Computed values

vacant O site in amorphous In–Ga oxide (In:Ga = 2:1), sample #1, 180 atoms by HISS (remark: a learned potential made the glass; not checked against measurements) → +2/0 transition level depth below the conduction band edge, from the global-minimum site of each charge state -0.29 eV
CoSi2 (Fm-3m), free-standing 0.38 nm thick (110) film, 2-atomic-layer film with current flowing along [001] at 300 K by PBEsol on rescaled r2SCAN geometries (remark: not checked against measurements) → width-normalised Sharvin conductance G_Sh/W 2.99 G₀/nm, area-specific ballistic conductance G_bal/A 0.616 ×10¹⁵ S/m², Sharvin conductance per unit area relative to the bulk value 0.765, fraction of bulk conductivity at the same constant scattering time 0.375
Ru(0001), with a quarter layer of O in hcp hollows (2×2), etch step *Ru + *OH + HBr(g) → *Ru-Br + H2O(g) (HBr turning OH into H2O; once the site has reacted with 1 HBr), cell area 1.01 nm² by r2SCAN+rVV10 (remark: not checked against measurements; a barrierless path may exist; a better way to the gas may need less; a higher saddle may lie on the way; a lower path may exist; other bonds change too; the reference surface relaxed to a lower form; the saddle covers only a later part of the step; the saddle may be that of another motion) → effective activation energy E_a,eff (largest uphill climb from any state to a later one, desorption included) 0.45 eV
CrB-type VB (Cmcm), r2SCAN structure, axes c < a < b by LAK → ballistic-limit conductance per cross-sectional area, current crossing the (001) plane 0.597 ×10¹⁵ S/m², ballistic-limit conductance per cross-sectional area, current crossing the (100) plane 0.463 ×10¹⁵ S/m², ballistic-limit conductance per cross-sectional area, current crossing the (010) plane 0.586 ×10¹⁵ S/m², ballistic-limit conductance per cross-sectional area, current crossing the (110) plane 0.481 ×10¹⁵ S/m², ballistic-limit conductance per cross-sectional area, current crossing the (101) plane 0.528 ×10¹⁵ S/m², ballistic-limit conductance per cross-sectional area, current crossing the (011) plane 0.597 ×10¹⁵ S/m²
GaAs (F-43m), under negative hydrostatic pressure by r²SCAN → minimum phonon frequency over q-points commensurate with a small supercell at an average linear strain of 12% (excluding acoustic modes at Γ, imaginary given as negative) 2.15 THz
[1-10] symmetric tilt boundary Σ83 (119) in face-centred cubic aluminum by r²SCAN (remark: not checked against measurements) → W_sep referenced to bulk-cut surfaces after relaxation 1.63 J/m², work of separation of the perfect crystal along the grain boundary planes 2.23 J/m²
gaseous CoI(CO)2, name: dicarbonyliodocobalt by CCSD(T)//ωB97X-D3(BJ) (remark: not checked against measurements) → adiabatic electron affinity 2.13 eV
reaction AlCpCl2* → AlCpCl* + Cl* on Al/Sc-terminated Al3Sc(111) by rev-vdW-DF2 (remark: this method missed its lab check) → forward activation barrier from the adsorbed reactant 0.13 eV, E_TS relative to the gas-phase reactant -1.81 eV